Simulation summary

uncovered (0001) face of cobalt, surface Co atom (bonded to 9 Co, and to C and 2 Co of the adsorbate; 0.1 Å above the adsorbate-free surface's top heavy atom) beside the adsorbed product of the step CCTBA → CO* + C11H10Co2O5* (CCTBA dissociates at its Co-C bond), coverage 1.19 × 10¹⁴ cm⁻² | PBEsol ΔSCF on r²SCAN+rVV10 geometries (remark: its lab check passed, but had no case like this; its calibration, in a metal, may not carry over; the product may have lower forms; about the mean of a spin-split line) | core-level Co 2p3/2 binding energy (from the Fermi level, calibrated to one measured line) 778.28 eV